PBEsol gives PtCrO2 [C2/m] an electronic DOS in a window of about ±0.4 eV centered on the Fermi energy of 0.188 states/eV per atom and a maximum site-projected spin moment of 2.564 Bohr magnetons.

MACE-MPA-0 (machine-learned potential) predicts that Ge2STe [P4/mmm] has an enthalpy of formation of -0.09 eV atom⁻¹.